Calculated properties

* monoclinic LiSO3Cl (C2/m): r²SCAN+rVV10 in-plane effective electron mass m*e,∥ 2.9 m_e, DOS effective mass md* of the conduction band 1.7 m_e, effective density of states in the conduction band at 300 K 5.7e+19 cm⁻³, energy separation to the next conduction band 0.44 eV, hole effective mass 4.6 m_e, hole effective mass parallel to the layers 4.6 m_e
* tetragonal Fe4CoPtSi2 (P-4m2): DFT-r2SCAN shortest Fe–Co distance 2.42 Å, nearest-neighbour spacing d(Fe–Fe) 2.42 Å, shortest Fe–Si distance 2.44 Å, shortest Pt–Si distance 2.52 Å
* CsUO3Br (P21/m): r²SCAN shifted to the HSE06 gap + SOC photon energy hν at the 1 per micron onset of direct absorption 3.14 eV, computed offset of the absorption onset above the band gap 0.00 eV, photon energy hν at the 10 per micron onset of direct absorption 3.41 eV, 589 nm absorption coefficient due to k-conserving transitions 0.00 per μm, ideal solar cell efficiency η (thickness L = 0.5 μm, direct absorption) 3.0 %
* tetragonal Rb2TlAg2Br7 (I4/mmm): r²SCAN+rVV10 DOS-weighted average of E − EF over occupied Ag 4d states -3.85 eV, number of electrons in occupied 4p states per Br atom 5.5, DOS-weighted average of E − EF over occupied Br 4p states -2.01 eV
* C18H18N6O12 (P-1): r²SCAN+rVV10 number of electrons in occupied 2p states per N atom 2.4, occupied N 2p band center relative to the valence band maximum -7.14 eV
* triclinic C26H32B2N2P2 (P-1): r²SCAN+rVV10 atomic volume 9.6 A^3/atom
* monoclinic Ca8Zn2Ga (C2/m): DFT-r2SCAN shear modulus 13.4 GPa, modulus of elasticity in tension 34.1 GPa, Poisson's coefficient ν 0.27, density 2.48 g cm⁻³, bulk modulus (K) 24.5 GPa, elastic anisotropy index Aᵁ 0.68
* monoclinic RbPuO(PO4) (C2/c): DFT-r2SCAN energy above hull (E_hull) 67 meV/atom, cohesion energy 5.52 eV/atom, density 5.76 g cm⁻³, E_form (SOC) -2.840 eV/atom